Calculated properties

PBEsol+SOC predicts that BaMnAl3 (Pm-3m) has an average DOS within approximately ±0.4 eV of the Fermi level of 0.432 states/eV per atom.
r²SCAN+rVV10 gives neutral S on the Mo site in NbMoS2Se2 (P-6m2, hexagonal) (24-site supercell) (remark: doubtful: the cells may differ in a second way, such as a distortion that only some of them made, so their differences needn't come from the stated change) an average DOS within approximately ±0.4 eV of the Fermi level of 0.506 states/eV per atom.
DFT (PBEsol) predicts that IrPt6Ag (P4/mmm) has an average DOS within approximately ±0.4 eV of the Fermi level of 1.281 states/eV per atom.
DFT-LDA gives neutral Mg on the Sr site in Sr3MgP (Pm-3m, cubic) (40-site supercell) an average DOS within approximately ±0.4 eV of the Fermi level of 0.903 states/eV per atom.
BEEF-vdW gives In3AlN2P2 (Pmm2) an average DOS within approximately ±0.4 eV of the Fermi level of 0.088 states/eV per atom.
DFT (PBEsol) predicts that an Y-on-Sr substitution (17-fold site) in Sr3Mg3In8 (Immm, orthorhombic) (Y doping level: 16.7%) has an average DOS within approximately ±0.4 eV of the Fermi level of 0.373 states/eV per atom.
MS0 gives a Sc-on-W substitution (site 2 of 2) in Nb2W2S7Te (P3m1, trigonal) (1 out of 6) an average DOS within approximately ±0.4 eV of the Fermi level of 0.505 states/eV per atom.
r²SCAN+D3(BJ)-ATM+SOC gives a neutral Sn interstitial in TaSn2S4Se2 (P-3m1, trigonal) (36-site supercell) an average DOS within approximately ±0.4 eV of the Fermi level of 0.250 states/eV per atom.
HSE06 hybrid DFT predicts that an In-on-Ga substitution (site 2 of 3) in U2RuGa8 (P4/mmm, tetragonal) (In doping level: 12.5%) (remark: not the ground state) has an average DOS within approximately ±0.4 eV of the Fermi level of 0.324 states/eV per atom, a spin polarisation in the vicinity of the Fermi level of -4.21 %, a net magnetic moment of the simulation cell (spin only) of 5.39 Bohr magnetons and a largest local magnetic moment (spin contribution) of 2.325 Bohr magnetons.
AM05 predicts that a Ni-on-Pd substitution (4-fold site) in La2Pd3CuAl4 (P-4m2, tetragonal) (1 out of 12) has an average DOS within approximately ±0.4 eV of the Fermi level of 0.727 states/eV per atom.
vdW-DF-C09 gives Pt3Al (P4/mbm, tetragonal) an average DOS within approximately ±0.4 eV of the Fermi level of 0.549 states/eV per atom.
r2SCAN meta-GGA predicts that a neutral Si-on-Ni antisite in YNi2SiP (I4mm) (25-atom cell) has an average DOS within approximately ±0.4 eV of the Fermi level of 0.336 states/eV per atom.
DFT-LDA gives a Li-on-Pd substitution (5-fold site) in Ca2RhPd3Ge4 (P-4m2, tetragonal) (Li doping level: 16.7%) an average DOS within approximately ±0.4 eV of the Fermi level of 0.428 states/eV per atom.
DFT (PBEsol) gives an Ag-on-In substitution in Rh3In3Ga (R-3m, rhombohedral) (Ag doping level: 8.33%) an average DOS within approximately ±0.4 eV of the Fermi level of 0.479 states/eV per atom.
DFT (PBEsol) predicts that a neutral Ru-on-Ir antisite (next to 12 Ir) in RuIr7 (Fm-3m) (32-atom cell) has an average DOS within approximately ±0.4 eV of the Fermi level of 0.938 states/eV per atom.
TM gives a Pb-on-Al substitution (site 3 of 5) in Ba2Al7Ge (P-4m2, tetragonal) (1 out of 28) an average DOS within approximately ±0.4 eV of the Fermi level of 0.298 states/eV per atom.
r²SCAN+SOC gives a neutral vacancy on the Rh sublattice in Rh6BSn4 (P6_3/mmc, hexagonal) (44-site supercell) an average DOS within approximately ±0.4 eV of the Fermi level of 0.286 states/eV per atom.
DFT-LDA predicts that a neutral Sc vacancy (site 3 of 3) in Sc5N4 (R-3m) (36-atom cell) has an average DOS within approximately ±0.4 eV of the Fermi level of 0.248 states/eV per atom.
DFT (PBEsol) predicts that a neutral vacancy on the Se sublattice in MnNiSe2 (P-3m1, trigonal) (36-site supercell) has an average DOS within approximately ±0.4 eV of the Fermi level of 0.573 states/eV per atom, a spin polarisation in the vicinity of the Fermi level of 12.56 %, a net magnetic moment of the simulation cell (spin only) of 28.59 Bohr magnetons and a largest local magnetic moment (spin contribution) of 3.592 Bohr magnetons.
r2SCAN meta-GGA predicts that a Pb-on-Ga substitution in V3Mn4Ga (Pmmm, orthorhombic) (1 out of 4) (remark: doubtful) has an average DOS within approximately ±0.4 eV of the Fermi level of 0.454 states/eV per atom, a spin polarisation in the vicinity of the Fermi level of 14.28 %, a net magnetic moment of the simulation cell (spin only) of 20.42 Bohr magnetons and a largest local magnetic moment (spin contribution) of 3.290 Bohr magnetons.
DFT (PBEsol) predicts that Zr substituting for Ti in Ti2GaN (P63/mmc) (1 in 16) has an average DOS within approximately ±0.4 eV of the Fermi level of 0.430 states/eV per atom.
r²SCAN+SOC gives Ga substituting for Ti in B11 TiAu (P4/nmm) (1 in 16) an average DOS within approximately ±0.4 eV of the Fermi level of 0.577 states/eV per atom.
vdW-DF2 predicts that MoMnCo2 (P4/mmm, tetragonal) has an average DOS within approximately ±0.4 eV of the Fermi level of 0.887 states/eV per atom, a spin polarisation in the vicinity of the Fermi level of -2.70 % and a largest local magnetic moment (spin contribution) of 1.182 Bohr magnetons.
TASK gives a Ta-on-Nb substitution (site 3 of 4) in Nb8RuAl3C4 (Imm2, orthorhombic) (Ta doping level: 6.25%) an average DOS within approximately ±0.4 eV of the Fermi level of 0.362 states/eV per atom.